Computed values

Task: estimate the HSE06 result for CaNi2Pd2Ga6 intermetallic [Amm2].
Answer: theoretical energy band gap 0.00 eV

Q: What does HSEsol+SOC give for the (100) surface of BaAu3Si [I4mm] (4.7 Å film)?
A: The density of states N(E) averaged over approximately E_F ± 0.2 eV is 0.468 states/eV per atom.